DFT results

Compound & Symmetry & System & Functional & Remark & Result \\
\hline
(010) W₃Ge₂Si₄ surface & Fmm2 & film thickness 6.9 Å & DFT-LDA & doubtful: it includes the strain energy of another functional's geometry & surface formation energy 2.23 J m⁻² \\
SnGe₂SeTe₂ & P3m1 & substitutional chlorine on the tellurium site (3-fold site), 1/8 substitution & DFT (PBEsol) & doubtful: it includes the strain energy of another functional's geometry & ΔE_sub -0.02 eV \\
CdCl₂ (cadmium dichloride) & R-3m & freestanding sheet, 2-layer-thick film & DFT-LDA & - & CBM depth below vacuum 4.56 eV \\
1T-TiSSe & P3m1 & sheet, 4 layers & DFT-LDA & - & cleavage energy Ecl 0.30 J m⁻² \\
In2AlPAs2 & Imm2 & - & DFT (PBEsol) & - & electron effective mass m* 0.05 m₀ \\
(11-20) Ga₂AlPAs₂ surface & P3m1 & film thickness 6.0 Å & PET-OMAD-S (machine-learned potential) & - & surface formation energy 0.77 J m⁻² \\
(100) Ge₂Si surface & C2/m & d_slab = 11.9 Å, hydrogen termination & DFT (PBEsol) & - & ionization energy 4.37 eV \\
AgO4I & I-42m & - & DFT (PBEsol) & doubtful & E_form -0.11 eV atom⁻¹ \\
(001) clinopyroxene magnesium metagermanate surface & - & film thickness 5.1 Å & DFT (PBEsol) & - & CBM depth below vacuum 3.60 eV \\
ordered Hf₀.₅Zr₀.₅N & P-6m2 & substitutional carbon on the nitrogen site, 1/18 substitution & DFT (PBE) & - & near-Fermi-level density of states (DOS, window half-width ≈ 0.4 eV) 0.255 states/eV per atom \\
Cd₆MgHg₅S₆Te₆ & P31m & - & DFT (PBEsol) & - & mixing enthalpy with respect to P3m1 CdHgSTe and P3m1 CdMgSTe 16.78 meV/atom \\
(0001) Cu₂HfP₂ surface & P-3m1 & film thickness 12.2 Å & DFT-LDA & doubtful: it includes the strain energy of another functional's geometry & surface formation energy 0.82 J m⁻² \\
MgCr₂O₄ (magnesium chromite) & I4₁/amd & substitutional fluorine on the oxygen site, 1/16 substitution & r2SCAN meta-GGA & - & ΔE_sub 1.31 eV \\
BiSbSeTe₂ & R3m & neutral bismuth on the antimony site, vs. pure elements, 35 atoms/cell & PET-MAD-S 1.6+D3(BJ) (machine-learned potential) & - & ΔEf -0.40 eV \\
AlSb (aluminium antimonide) & Cmcm & (110) surface, film thickness 4.2 Å & DFT (PBEsol) & - & surface formation energy 0.36 J m⁻² \\
HfZrTi₂W₈ & P3m1 & neutral titanium vacancy (next to 3 Ti, 12 W and 1 Zr), 36-site supercell & DFT (PBE) & - & average nearest-neighbor outward relaxation at the defect site 0.013 Å; largest host-atom relaxation distance 0.046 Å \\